| crystal | symmetry | case | theory | result |
|---|---|---|---|---|
| Ti3GeO8 | C222 | temperature: 300 | Boltzmann equation in PET-MAD, on a structure that the potential relaxed and DFT didn't | coherence (tunnelling) conductivity normalised to total κL at 300 K (BTE, MLIP force constants) 10.37 %; fraction of the scattering of heat-carrying phonons arising from four-phonon (4ph) processes at 300 K in a Boltzmann transport calculation with a machine learning interatomic potential (MLIP) 7.9 %; phonon mean free path at which the normalized cumulative κL reaches 0.5 (BTE with an MLFF, T = 300 K) 23.2 nm; κ_lat (a axis, 300 K, MLIP-BTE) 10.30 W/m-K; BTE-calculated LTC along the b axis at 300 K using a machine-learning force field (MLFF) 5.92 W/m-K; lattice thermal conductivity along the c axis at 300 K (BTE, MLIP) 10.11 W/m-K |
| SnFeAg2Te4 | I-42m | - | DFT (r2SCAN) | maximum local magnetic moment 3.32 Bohr magnetons; spontaneous magnetization 0.00 T; energy of the lowest non-ferromagnetic order relative to the ferromagnetic state -26 meV per magnetic atom |